First-principles data

According to harmonic transition-state theory on rev-vdW-DF2, the reaction SiH2Cl2* → SiH2Cl* + Cl* on Ni-terminated δ-Ni2Si(100) (axes b < a < c) precovered with 22.9 Ni per nm² (1.05 nm² cell) (remark: this method missed its lab check on clean surfaces' barriers; the path may rise further; only an estimate, as no saddle converged; further bonds break past the saddle) has a log10 of the backward rate constant in s⁻¹ (300 °C, per site at unit coverages) of -7.1 and a log10 of the reaction probability per collision from the gas (300 °C) of 0.0.
According to harmonic transition-state theory on optB88-vdW//rev-vdW-DF2, the reaction Hf(CH3)2Cp2* + H* → Hf(CH3)Cp2* + CH4* on Hf/N-terminated HfN(100) (remark: the same calculation in rev-vdW-DF2 missed its lab check on barriers; further bonds break past the saddle) has a log10 of the backward rate constant in s⁻¹ (300 °C, per site at unit coverages) of -6.3.
According to harmonic transition-state theory on r2SCAN+rVV10//rev-vdW-DF2, the Si3H8(a) + F(a) → SiH3SiH2SiH2(a) + HF(a) reaction on the Si-terminated (10-11) slab of hexagonal MoSi2 (remark: the same calculation in rev-vdW-DF2 missed its lab check on barriers; a bond is so stretched that an adsorbate may be little more than its pieces; the surface itself rearranges) has a log10 of the backward rate constant in s⁻¹ (300 °C, per site at unit coverages) of 0.7.
At the harmonic transition-state theory on rev-vdW-DF2 level, the reaction Mo(NH3)I4* → Mo(NH3)I3* + I* on Mo/N-terminated β-Mo2N(001) (remark: this method missed its lab check on barriers; close to its periodic image, so may depend on the cell's size; no saddle, as the path falls straight to the products; a reactant or product has no intact minimum; further bonds break past the saddle) shows a log10 of the backward rate constant in s⁻¹ (300 °C, per site at unit coverages) of 12.1.
At the harmonic transition-state theory on r2SCAN+rVV10//rev-vdW-DF2 level, the reaction CO* → C* + O* on Mo(110) precovered with 8.9 Cl per nm² (1.12 nm² cell) (remark: the same calculation in rev-vdW-DF2 missed its lab check on clean surfaces' barriers; the surface itself rearranges; the layer rearranges into a higher form than its reference, and a lower one may exist; the barrier may be too high, as the path starts above the reactants' lowest state) shows a log10 of the backward rate constant in s⁻¹ (300 °C, per site at unit coverages) of -13.2.
At the harmonic transition-state theory on RPBE//rev-vdW-DF2 level, the reaction HCOOH* + F* → HCOO* + HF* on Ru(0001) precovered with 11.8 F per nm² (1.02 nm² cell) (remark: an adsorbed state may be short-lived; only an estimate, as no saddle converged) shows a log10 of the backward rate constant in s⁻¹ (300 °C, per site at unit coverages) of 5.3.
According to harmonic transition-state theory on RPBE//rev-vdW-DF2, dissociation of adsorbed Al(CH3CH(CH2)CH3)I2 into adsorbed AlI2 and adsorbed CH3CH(CH2)CH3 on Al-terminated D023-ZrAl3(110) (remark: no saddle, as the path falls straight to the products; a reactant or product has no intact minimum) has a log10 of the backward rate constant in s⁻¹ (300 °C, per site at unit coverages) of 9.1.
At the harmonic transition-state theory on RPBE//rev-vdW-DF2 level, H2* → 2 H* on the (110) facet of Al3Ta, Al-terminated and precovered with 17.2 Al per nm² (1.4 nm² cell) shows a log10 of the backward rate constant in s⁻¹ (300 °C, per site at unit coverages) of 5.0 and a log10 of the reaction probability per collision from the gas (300 °C) of -12.2.
At the harmonic transition-state theory on rev-vdW-DF2 level, the elementary step Si3H8* → SiH3SiH2* + SiH3* over the Si termination of NbSi2(10-12) in the presence of preadsorbed niobium (16.9 atoms/nm²) (1.53 nm² cell) (remark: this method missed its lab check on clean surfaces' barriers; the surface itself rearranges; the layer rearranges into a lower form than its reference; an adsorbed state may be short-lived; the layer is metastable; only an estimate, as no saddle converged; may be too fast, as any rise to the separated fragments isn't counted; a reactant or product has no intact minimum) shows a log10 of the backward rate constant in s⁻¹ (300 °C, per site at unit coverages) of -11.1.
According to harmonic transition-state theory on RPBE//rev-vdW-DF2, the splitting of surface-bound O3 into surface-bound O2 and one oxygen adatom on rhodium (211) precovered with methylcyclopentadienyl at an areal density of 1.7 nm⁻² (1.78 nm² cell) (remark: the layer rearranges into a lower form than its reference; it may split as it lands; the layer has a lower arrangement that the search missed; no saddle was found on the path) has a log10 of the backward rate constant in s⁻¹ (300 °C, per site at unit coverages) of -10.0.
According to harmonic transition-state theory on optB88-vdW//rev-vdW-DF2, the reaction Si3H8* → SiH3SiH2SiH2* + H* on Si-terminated MnP-type RhSi(011) (axes b < a < c) precovered with 4.4 PF3 per nm² (1.58 nm² cell) (remark: the same calculation in rev-vdW-DF2 missed its lab check on clean surfaces' barriers; the saddle has no imaginary mode on a rigid slab) has a log10 of the backward rate constant in s⁻¹ (300 °C, per site at unit coverages) of 8.9.
At the harmonic transition-state theory on rev-vdW-DF2 level, the reaction Ru(acac)2* → Ru(acac)* + acac* on Al-terminated RuAl(100) precovered with 7.4 Al per nm² (1.61 nm² cell, acac: acetylacetonate) (remark: this method missed its lab check on clean surfaces' barriers; the surface itself rearranges) shows a log10 of the backward rate constant in s⁻¹ (300 °C, per site at unit coverages) of 3.2.
According to harmonic transition-state theory on r2SCAN+rVV10//rev-vdW-DF2, hydrogen transfer to the surface (Si3H8* → SiH3SiH2SiH2* + H*) on tetragonal WSi2(112) with Si termination and an initial Si adatom density of 9.6 nm⁻² (1.24 nm² cell) (remark: the same calculation in rev-vdW-DF2 missed its lab check on clean surfaces' barriers; the surface itself rearranges) has a log10 of the backward rate constant in s⁻¹ (300 °C, per site at unit coverages) of -2.3.
At the harmonic transition-state theory on rev-vdW-DF2 level, the splitting of surface-bound AlH(CH3)2 into surface-bound Al(CH3)2 and H on the Al/Ni-terminated (110) face of NiAl already carrying 3.2 CH2CHCH2 adsorbates per square nanometer (0.94 nm² cell) (remark: this method missed its lab check on clean surfaces' barriers; the layer rearranges into a lower form than its reference) shows a log10 of the backward rate constant in s⁻¹ (300 °C, per site at unit coverages) of 10.0.
At the harmonic transition-state theory on r2SCAN+rVV10//rev-vdW-DF2 level, the surface reaction SiH3CH3* → SiH2CH3* + H* on the (110) face of CsCl-type RuSi with mixed Ru–Si termination and 6.2 preadsorbed CO per nm² (0.97 nm² cell) (remark: the same calculation in rev-vdW-DF2 missed its lab check on clean surfaces' barriers) shows a log10 of the backward rate constant in s⁻¹ (300 °C, per site at unit coverages) of 3.5 and a log10 of the reaction probability per collision from the gas (300 °C, if the layer doesn't block it) of 0.0.
According to harmonic transition-state theory on r2SCAN+rVV10//rev-vdW-DF2, the reaction Si3H8* → SiH3SiH2* + SiH3* on Si-terminated C54-TiSi2(111) precovered with 1.7 C6H6 per nm² (1.82 nm² cell) (remark: the same calculation in rev-vdW-DF2 missed its lab check on clean surfaces' barriers) has a log10 of the backward rate constant in s⁻¹ (300 °C, per site at unit coverages) of 1.7 and a log10 of the reaction probability per collision from the gas (300 °C, if the layer doesn't block it) of -5.9.